Simulation summary

Task: estimate the PBEsol result for Pb3Ge5 in Pm (on the lattice of Sn3Ge5).
Answer: average distance from each atom to its closest neighbor 2.691 Å and ⟨dNN⟩ (Pb site, 4-fold coordination) 3.057 Å

Q: What does PBEsol give for ordered Na0.5Li0.5Se in P63/mmc, hexagonal (in the unit cell of NaLiS2)?
A: The average distance from each atom to its closest neighbor is 2.602 Å and the avg. 1NN shell distance (Se site) is 2.463 Å.